DFT results

r2SCAN+rVV10 run on clean W(110), reaction HfCp(NMe2)3 → C11H22HfN3* + H* (by C-H scission; HfCp(NMe2)3 = (cyclopentadienyl)tris(dimethylamido)hafnium) at a full inhibitor layer of aniline (bound by aniline → C6H6N* + ½ H2; 2.0 per nm²), less one molecule per cell,, cell footprint 1.48 nm² (remark: an unconfirmed saddle) finished: q_Bader of the reacting C atom at the transition state = -0.54 e, q_Bader of the reacting H atom at the transition state = -0.20 e
r2SCAN+rVV10 run on bare Ru(0001), reaction Ru(dmbd)(CO)3 → Ru(dmbd)(CO)2* + CO* (Ru(dmbd)(CO)3 = tricarbonyl(2,3-dimethylbutadiene)ruthenium) at a full inhibitor layer of butanal (bound by butanal → C4H7O* + ½ H2; 3.8 per nm²), less one molecule per cell,, 1.57 nm² cell (remark: an unconfirmed saddle; the inhibitors move aside, over an unknown barrier) finished: q_Bader of the reacting C atom at the transition state = 0.47 e